Computed values

DFT (PBEsol) run on MoSiC₂ (P4̄m2) finished: lattice constant a = 3.119 Å, lattice constant c = 4.777 Å
HSE06+D3(BJ) run on 1T-VTe₂, Ta dopant on a vanadium site, substitution level 1/9 (remark: doubtful) finished: net spin moment of the cell = 13.35 μB
AM05 run on BiMnSr₂O₆ (C2/m) finished: density of states within about 0.4 eV of the Fermi level = 0.211 states/eV per atom, spin polarisation near the Fermi level = 20.29 %, largest spin moment on one atom = 2.780 μB
N12-SX run on ordered Hf₀.₇₅Zr₀.₂₅S₂, 2D sheet finished: ionization potential = 7.00 eV
PET-OMat-S (machine-learned potential) run on Co₂Cr₂V₃Ta (I4mm) finished: formation energy = -0.09 eV/atom
r2SCAN+SOC run on FeRuZrSc (F4̄3m) (remark: doubtful) finished: density of states within about 0.4 eV of the Fermi level = 0.802 states/eV per atom
sX-LDA run on Sb₄S₂SeTe₃ (Cm) finished: calculated band gap = 0.61 eV
rVV10 run on CdVI₄ (C2/m), 2D sheet, 2-layer slab finished: largest spin moment on one atom = 2.709 μB